Computed values

Compound, Symmetry, Theory, Computed band gap [eV]
H2 O6 Sc2 Se1 Y2, Amm2, vdW-DF-cx, 1.62
Ag3 Ge8 In1 Na20 Se28, P1, HSEsol, 1.66
CuGaBPO6, Cc, HSE, 3.71
ordered Cs0.5Rb0.5InF3, Pc, HSE, 4.71
La4Ga2O9 cuspidine, -, HSE, 5.37
Cd7 Cl12 F6 Pb1, P312, DD-RSH-CAM with spin-orbit coupling, 4.87
Mg11PtW12O48, C2, G0W0 with spin-orbit coupling, 2.01
CaPt3Ti4O12, Im-3, HSE, 1.89
Ba2 O5 Sc2, Ima2, HSE, 4.21
Gd1 Se2 Tl1, Fd-3m, HSE, 1.75
Sc2HfTiIr4, Immm, r²SCAN, 0.00
Ag3 Al5 S9, P1, r²SCAN, 2.42